| compound | system | method | remark | result |
|---|---|---|---|---|
| MoO2Cl2 adsorbed on Mo/Si-terminated tetragonal MoSi2(110) | - | rev-vdW-DF2 | this method missed its lab check | E_ads (negative if bound) -3.70 eV; formation energy w.r.t. Mo(s) + HCl(g) + H2O(g) + H2(g) -4.21 eV |
| Hf(NMe2)4 adsorbed on bare monoclinic HfO2(001) | molecular adsorbate, areal density 0.95 nm⁻² | RPA+rSE@PBEsol//r²SCAN+rVV10 | not checked against measurements; partly dissociated, with a bond stretched by over 18%; the clean slab may have lower forms | adsorption energy E_ads (negative = exothermic) -5.36 eV |
| CH3CH2CH3 adsorbed on N-terminated ε-TaN(10-11) | - | RPBE//rev-vdW-DF2 | the same calculation in rev-vdW-DF2 missed its lab check | E_ads (negative if bound) -0.02 eV; energy of formation from CH4(g) and H2(g) 1.59 eV |
| MoOF adsorbed on Mo(110) precovered with 7.1 N per nm² | 1.12 nm² cell | optB88-vdW//rev-vdW-DF2 | the same calculation in rev-vdW-DF2 missed its lab check on clean surfaces; the layer rearranges into a higher form than its reference, and a lower one may exist | E_ads (negative if bound) -4.98 eV; ΔE_ads relative to the clean surface (positive = weaker adsorption) 0.56 eV |
| OH adsorbate on a clean CoSi2(111) substrate ending in a Si/Co/Si trilayer | molecular adsorbate, areal density 0.91 nm⁻² | RPBE | not checked against measurements | adsorption energy E_ads (negative = exothermic) -3.38 eV |
| H2S adsorbed on silanol-terminated α-quartz SiO2(0001), 9.7 geminal Si–OH nm⁻² | molecular adsorbate, areal density 0.70 nm⁻² | HSE06-D3//r²SCAN+rVV10 | the same calculation in r2SCAN+rVV10 missed its lab check | adsorption energy E_ads (negative = exothermic) -0.26 eV |
| B2H6 on 4H-SiC(0001) terminated by one OH group per surface Si atom | molecular adsorbate, areal density 1.02 nm⁻² | rev-vdW-DF2//r²SCAN+rVV10 | not checked against measurements; an idealized termination | adsorption energy E_ads (negative = exothermic) -0.24 eV |
| PF3-precovered Rh(111) (3.0 PF3 per nm²) with adsorbed CH3CH(CH3)OH | surface cell area 1.01 nm² | optB88-vdW//rev-vdW-DF2 | the same calculation in rev-vdW-DF2 missed its lab check on clean surfaces | E_ads (negative if bound) -1.14 eV; ΔE_ads relative to the clean surface (positive = weaker adsorption) -0.24 eV |
| SiH3(NEt2) adsorbed on Ru(0001), with a quarter layer of O in hcp hollows (2×2) | molecular adsorbate, areal density 0.99 nm⁻² | rev-vdW-DF2 | not checked against measurements; at best metastable, as a reacted form is lower in r2SCAN+rVV10 | adsorption energy E_ads (negative = exothermic) -1.32 eV |
| PH3 on an otherwise clean Co(0001) surface | molecular adsorbate, areal density 1.19 nm⁻² | r²SCAN+rVV10 | this method missed its lab check; at best metastable, as a reacted form is lower in r2SCAN+rVV10 | adsorption energy E_ads (negative = exothermic) -1.60 eV |
| NMe3 adsorbed on a free monolayer of MoS2 | molecular adsorbate, areal density 0.72 nm⁻² | ωB97M-V//r²SCAN+rVV10 | not checked against measurements | adsorption energy E_ads (negative = exothermic) -0.55 eV |
| dicobalt hexacarbonyl tert-butylacetylene adsorbed on bare anatase TiO2(101) | coverage 0.52 per nm², intact | HSE06-D3//r²SCAN+rVV10 | not checked against measurements | adsorption energy E_ads (negative = exothermic) -1.41 eV |
| Si(nPr)Cl3 adsorbed on bare Cu(111) | molecular adsorbate, areal density 1.14 nm⁻² | rev-vdW-DF2 | the same calculation in r2SCAN+rVV10 missed its lab check; at best metastable, as a reacted form is lower in r2SCAN+rVV10 | adsorption energy E_ads (negative = exothermic) -0.59 eV |
| ZrCp(NMe2)3 adsorbed on Si(100)-(2×1), with one Cl on each dimer atom | molecular adsorbate, areal density 0.85 nm⁻² | r²SCAN+rVV10 | not checked against measurements; the gap nearly closes, so it's sensitive to the cell and method | adsorption energy E_ads (negative = exothermic) -0.63 eV |
| β-Si3N4(0001) surface bearing 6.0 OH and 6.0 NH per nm², with adsorbed CO2 | molecular adsorbate, areal density 0.67 nm⁻² | ωB97M-V//r²SCAN+rVV10 | not checked against measurements; the surface is metastable, as it has a lower form | adsorption energy E_ads (negative = exothermic) -0.31 eV |
| PH3 on W(110) precovered with 0.5 ML O in threefold hollow sites, (2×1) cell | molecular adsorbate, areal density 0.88 nm⁻² | RPBE | not checked against measurements; at best metastable, as a reacted form is lower in r2SCAN+rVV10 | adsorption energy E_ads (negative = exothermic) -0.52 eV |
| H2 on F-precovered Ir(111) (7.8 F/nm²) | surface cell area 1.03 nm² | RPBE//rev-vdW-DF2 | the same calculation in rev-vdW-DF2 missed its lab check on clean surfaces; an adsorbed state may be short-lived | E_ads (negative if bound) -0.46 eV |
| aniline adsorbed on fluorinated α-Al2O3(0001), with 15.3 bridging F per nm² | coverage 0.73 per nm², intact | HSE06-D3//r²SCAN+rVV10 | not checked against measurements | adsorption energy E_ads (negative = exothermic) -0.57 eV |
| HF adsorbed on the hydroxylated monoclinic ZrO2 (-111) surface (4.5 bridging OH/nm²) | molecular adsorbate, areal density 0.75 nm⁻² | r²SCAN+rVV10 | not checked against measurements; at best metastable, as a reacted form is lower in r2SCAN+rVV10 | adsorption energy E_ads (negative = exothermic) -0.99 eV |
| SiH4 adsorbed on graphite(0001) | molecular adsorbate, areal density 0.77 nm⁻² | rev-vdW-DF2//r²SCAN+rVV10 | not checked against measurements | adsorption energy E_ads (negative = exothermic) -0.23 eV |
| CO adsorbed on TiN(111), with a full layer of NH in the places of the next N | coverage 1.08 per nm², intact | r²SCAN+rVV10 | not checked against measurements; an idealized termination; a bond of the surface opens | adsorption energy E_ads (negative = exothermic) -0.57 eV |
| Al(dmap)Cl2 adsorbed on Al/Ni-terminated NiAl(110) | dmap: 1-dimethylamino-2-propoxide | optB88-vdW//rev-vdW-DF2 | the same calculation in rev-vdW-DF2 missed its lab check; an adsorbate has partly split | E_ads (negative if bound) -1.85 eV; formation energy (against Al(s), CH4(g), H2O(g), NH3(g), HCl(g) and H2(g)) -1.72 eV |
| adsorbed CH3OH on Si-terminated C54-TiSi2(111) | - | rev-vdW-DF2 | this method missed its lab check | E_ads (negative if bound) -0.48 eV; formation energy relative to CH4(g), H2O(g) and H2(g) 0.69 eV |
| C2H6 adsorbed on AlN(0001), with NH2 on three in four of the top Al atoms and NH3 on the rest | coverage 1.00 per nm², intact | rev-vdW-DF2//r²SCAN+rVV10 | not checked against measurements; the slab has an unscreened polarization field | adsorption energy E_ads (negative = exothermic) -0.18 eV |
| Hf(NMe2)4 adsorbed on Ge(100)-(2×1), with one H on each dimer atom | coverage 0.78 per nm², intact | rev-vdW-DF2//r²SCAN+rVV10 | not checked against measurements | adsorption energy E_ads (negative = exothermic) -0.60 eV |